DFT results

Task: estimate the DFT (r2SCAN) result for Nb12IrAl3 (Pmmm).
Answer: 4d-projected local density of states at the Fermi level per eV per niobium atom 1.07, 5d-projected local density of states at the Fermi level per eV per iridium atom 0.25 and 3p-projected local density of states at the Fermi level per eV per aluminum atom 0.28

Q: What does DFT (r2SCAN) give for YAlGe (Cmcm)?
A: The 4d-projected local density of states at the Fermi level per eV per yttrium atom is 0.37, the 3p-projected local density of states at the Fermi level per eV per aluminum atom is 0.090, the 4s-projected local density of states at the Fermi level per eV per germanium atom is 0.017 and the 4p-projected local density of states at the Fermi level per eV per germanium atom is 0.22.

Q: What does DFT (r2SCAN) give for YZr2Rh (Immm)?
A: The 4d-projected local density of states at the Fermi level per eV per yttrium atom is 0.40, the 4d-projected local density of states at the Fermi level per eV per zirconium atom is 0.84 and the 4d-projected local density of states at the Fermi level per eV per rhodium atom is 0.35.

Task: estimate the DFT (r2SCAN) result for MgPd3Au2 (P-62m).
Answer: 4d-projected local density of states at the Fermi level per eV per palladium atom 0.41 and 5d-projected local density of states at the Fermi level per eV per gold atom 0.069

Q: What does DFT (r2SCAN) give for Sr3AgSn3 (C2/m)?
A: The 4d-projected local density of states at the Fermi level per eV per strontium atom is 0.22, the 4d-projected local density of states at the Fermi level per eV per silver atom is 0.053, the 5s-projected local density of states at the Fermi level per eV per tin atom is 0.010 and the 5p-projected local density of states at the Fermi level per eV per tin atom is 0.33.

Q: What does DFT (r2SCAN) give for V2RhC (R3m)?
A: The 3d-projected local density of states at the Fermi level per eV per vanadium atom is 0.82, the 4d-projected local density of states at the Fermi level per eV per rhodium atom is 0.60 and the 2p-projected local density of states at the Fermi level per eV per carbon atom is 0.082.

Task: estimate the DFT (r2SCAN) result for Y2NS (P63/mmc).
Answer: 4d-projected local density of states at the Fermi level per eV per yttrium atom 0.64, 2p-projected local density of states at the Fermi level per eV per nitrogen atom 0.059 and 3p-projected local density of states at the Fermi level per eV per sulfur atom 0.062

Task: estimate the DFT (r2SCAN) result for W4Mo5 (I4/mmm).
Answer: 5d-projected local density of states at the Fermi level per eV per tungsten atom 0.34 and 4d-projected local density of states at the Fermi level per eV per molybdenum atom 0.42

Q: What does DFT (r2SCAN) give for BaYSi4 (Pbam)?
A: The 5d-projected local density of states at the Fermi level per eV per barium atom is 0.38, the 4d-projected local density of states at the Fermi level per eV per yttrium atom is 0.52 and the 3p-projected local density of states at the Fermi level per eV per silicon atom is 0.26.

Task: estimate the DFT (r2SCAN) result for Ti2Co5SiB2 (P4/mbm).
Answer: 3d-projected local density of states at the Fermi level per eV per titanium atom 0.75, 3d-projected local density of states at the Fermi level per eV per cobalt atom 0.36, 3p-projected local density of states at the Fermi level per eV per silicon atom 0.092 and 2p-projected local density of states at the Fermi level per eV per boron atom 0.17

Task: estimate the DFT (r2SCAN) result for Sr4PdAu2 (Cm).
Answer: 4d-projected local density of states at the Fermi level per eV per strontium atom 0.58, 4d-projected local density of states at the Fermi level per eV per palladium atom 0.078 and 5d-projected local density of states at the Fermi level per eV per gold atom 0.033

Q: What does DFT (r2SCAN) give for Sr2Pt6SiB (R-3m)?
A: The 4d-projected local density of states at the Fermi level per eV per strontium atom is 0.16, the 5d-projected local density of states at the Fermi level per eV per platinum atom is 0.14, the 3p-projected local density of states at the Fermi level per eV per silicon atom is 0.18 and the 2p-projected local density of states at the Fermi level per eV per boron atom is 0.18.

Q: What does DFT (r2SCAN) give for Sc2AgSe (Cmcm)?
A: The 3d-projected local density of states at the Fermi level per eV per scandium atom is 0.81, the 4d-projected local density of states at the Fermi level per eV per silver atom is 0.049 and the 4p-projected local density of states at the Fermi level per eV per selenium atom is 0.050.

Q: What does DFT (r2SCAN) give for α-UB2C?
A: The 6d-projected local density of states at the Fermi level per eV per uranium atom is 0.17, the 5f-projected local density of states at the Fermi level per eV per uranium atom is 1.22, the 2p-projected local density of states at the Fermi level per eV per boron atom is 0.086 and the 2p-projected local density of states at the Fermi level per eV per carbon atom is 0.095.

Q: What does DFT (r2SCAN) give for CaPtInSn (Cmc21)?
A: The 3d-projected local density of states at the Fermi level per eV per calcium atom is 0.26, the 5d-projected local density of states at the Fermi level per eV per platinum atom is 0.14, the 5s-projected local density of states at the Fermi level per eV per indium atom is 0.056, the 5p-projected local density of states at the Fermi level per eV per indium atom is 0.27, the 5s-projected local density of states at the Fermi level per eV per tin atom is 0.039 and the 5p-projected local density of states at the Fermi level per eV per tin atom is 0.25.

Task: estimate the DFT (r2SCAN) result for BaPdZn (P-6m2).
Answer: 5d-projected local density of states at the Fermi level per eV per barium atom 0.58, 4d-projected local density of states at the Fermi level per eV per palladium atom 0.11 and 3d-projected local density of states at the Fermi level per eV per zinc atom 0.005

Task: estimate the DFT (r2SCAN) result for K6PtF12 (R-3).
Answer: 5d-projected local density of states at the Fermi level per eV per platinum atom 0.013 and 2p-projected local density of states at the Fermi level per eV per fluorine atom 1.04

Q: What does DFT (r2SCAN) give for PdCuSn2 (P21/m)?
A: The 4d-projected local density of states at the Fermi level per eV per palladium atom is 0.16, the 3d-projected local density of states at the Fermi level per eV per copper atom is 0.096, the 5s-projected local density of states at the Fermi level per eV per tin atom is 0.081 and the 5p-projected local density of states at the Fermi level per eV per tin atom is 0.37.

Q: What does DFT (r2SCAN) give for PdGa (P213)?
A: The 4d-projected local density of states at the Fermi level per eV per palladium atom is 0.18, the 4s-projected local density of states at the Fermi level per eV per gallium atom is 0.072 and the 4p-projected local density of states at the Fermi level per eV per gallium atom is 0.24.

Q: What does DFT (r2SCAN) give for Sr2AgIn3Al4 (P-4m2)?
A: The 4d-projected local density of states at the Fermi level per eV per strontium atom is 0.27, the 4d-projected local density of states at the Fermi level per eV per silver atom is 0.052, the 5s-projected local density of states at the Fermi level per eV per indium atom is 0.016, the 5p-projected local density of states at the Fermi level per eV per indium atom is 0.18 and the 3p-projected local density of states at the Fermi level per eV per aluminum atom is 0.22.

Task: estimate the DFT (r2SCAN) result for ScMn3Pt4 (Pmma).
Answer: 3d-projected local density of states at the Fermi level per eV per scandium atom 0.50, 3d-projected local density of states at the Fermi level per eV per manganese atom 0.23 and 5d-projected local density of states at the Fermi level per eV per platinum atom 0.17

Q: What does DFT (r2SCAN) give for ordered Mg0.5Zn0.5In (R-3m)?
A: The 3d-projected local density of states at the Fermi level per eV per zinc atom is 0.008, the 5s-projected local density of states at the Fermi level per eV per indium atom is 0.092 and the 5p-projected local density of states at the Fermi level per eV per indium atom is 0.37.

Q: What does DFT (r2SCAN) give for Mn4Co8Ga3Si (R-3m)?
A: The 3d-projected local density of states at the Fermi level per eV per manganese atom is 0.57, the 3d-projected local density of states at the Fermi level per eV per cobalt atom is 0.59, the 4s-projected local density of states at the Fermi level per eV per gallium atom is 0.016, the 4p-projected local density of states at the Fermi level per eV per gallium atom is 0.14 and the 3p-projected local density of states at the Fermi level per eV per silicon atom is 0.14.

Task: estimate the DFT (r2SCAN) result for MnFeCo2Ga4 (C2/m).
Answer: 3d-projected local density of states at the Fermi level per eV per manganese atom 0.33, 3d-projected local density of states at the Fermi level per eV per iron atom 0.60, 3d-projected local density of states at the Fermi level per eV per cobalt atom 0.44, 4s-projected local density of states at the Fermi level per eV per gallium atom 0.010 and 4p-projected local density of states at the Fermi level per eV per gallium atom 0.095

Task: estimate the DFT (r2SCAN) result for TiPt (Cmcm).
Answer: 3d-projected local density of states at the Fermi level per eV per titanium atom 0.28 and 5d-projected local density of states at the Fermi level per eV per platinum atom 0.085

Task: estimate the DFT (r2SCAN) result for Ba2RuCuGa6 (R-3m).
Answer: 5d-projected local density of states at the Fermi level per eV per barium atom 0.29, 4d-projected local density of states at the Fermi level per eV per ruthenium atom 1.14, 3d-projected local density of states at the Fermi level per eV per copper atom 0.12, 4s-projected local density of states at the Fermi level per eV per gallium atom 0.049 and 4p-projected local density of states at the Fermi level per eV per gallium atom 0.35

Task: estimate the DFT (r2SCAN) result for Ca2YAg3 (Cmmm).
Answer: 3d-projected local density of states at the Fermi level per eV per calcium atom 0.55, 4d-projected local density of states at the Fermi level per eV per yttrium atom 1.14 and 4d-projected local density of states at the Fermi level per eV per silver atom 0.041

Task: estimate the DFT (r2SCAN) result for Hf3Pt4Zn2 (C2/m).
Answer: 5d-projected local density of states at the Fermi level per eV per hafnium atom 0.80, 5d-projected local density of states at the Fermi level per eV per platinum atom 0.21 and 3d-projected local density of states at the Fermi level per eV per zinc atom 0.008

Q: What does r2SCAN+rVV10 give for BaInBi2 (C2/c)?
A: The 5d-projected local density of states at the Fermi level per eV per barium atom is 0.28, the 5s-projected local density of states at the Fermi level per eV per indium atom is 0.076, the 5p-projected local density of states at the Fermi level per eV per indium atom is 0.15, the 6s-projected local density of states at the Fermi level per eV per bismuth atom is 0.029 and the 6p-projected local density of states at the Fermi level per eV per bismuth atom is 0.39.

Q: What does DFT (r2SCAN) give for Ta3Nb4W2 (C2/m)?
A: The 5d-projected local density of states at the Fermi level per eV per tantalum atom is 0.85, the 4d-projected local density of states at the Fermi level per eV per niobium atom is 1.02 and the 5d-projected local density of states at the Fermi level per eV per tungsten atom is 0.67.

Q: What does DFT (r2SCAN) give for Ba2Zn6Ge3 (P-62m)?
A: The 5d-projected local density of states at the Fermi level per eV per barium atom is 0.52, the 3d-projected local density of states at the Fermi level per eV per zinc atom is 0.006, the 4s-projected local density of states at the Fermi level per eV per germanium atom is 0.008 and the 4p-projected local density of states at the Fermi level per eV per germanium atom is 0.18.

Task: estimate the DFT (r2SCAN) result for La2Rh2Cd (P4/mbm).
Answer: 5d-projected local density of states at the Fermi level per eV per lanthanum atom 0.66, 4f-projected local density of states at the Fermi level per eV per lanthanum atom 0.086, 4d-projected local density of states at the Fermi level per eV per rhodium atom 0.41 and 4d-projected local density of states at the Fermi level per eV per cadmium atom 0.018